First-principles data

When the Cl-H pair (Cl_O–Hᵢ) in alpha-alumina in R3̄c (charge +1, spin 1/2, about C1 symmetry, nucleus: Al with 5 O at 1.78 to 2.04 Å, 1 H at 1.83 Å and 1 Cl at 2.26 Å, 1.83 Å from the atom with the most spin) is calculated with PBEsol on HSE06 geometries (remark: this charge is never the stable one; the isotropic part lacks core polarization), the isotropic ²⁷Al HFCC is -9.60 MHz and the ²⁷Al dipolar hyperfine coupling b (A_∥ = a_iso + 2b) is 5.80 MHz.

We ran PBEsol on HSE06 geometries on a Cl substitutional on N in AlN (aluminum nitride) (charge -1, spin 1/2, about Cs symmetry, nucleus: Al with 3 N at 1.88 to 1.97 Å and 1 Cl at 2.36 Å, 2.94 Å from the atom with the most spin, mean of 2 alike) (remark: the isotropic part lacks core polarization) and found that its isotropic ²⁷Al HFCC is 215 MHz and its ²⁷Al dipolar hyperfine coupling b (A_∥ = a_iso + 2b) is 14.3 MHz.